Computed values

Compound & Symmetry & Case & Functional & Remark & Length of the most stretched Ni–Al bond at 21% shear strain [Å] & Length of the most stretched Ni–Al bond at 24.5% shear strain [Å] & Length of the most stretched Ni–Al bond at 28% shear strain [Å] & Length of the most stretched Ni–Al bond at 31.5% shear strain [Å] \\
\hline
Ni-Al compound NiAl & Pm$\bar{3}$m, No. 221 & in shear on (110) along [001], other stresses relaxed & DFT-r2SCAN & past the first instability in r2SCAN & 2.806 & 2.870 & 2.935 & 2.999 \\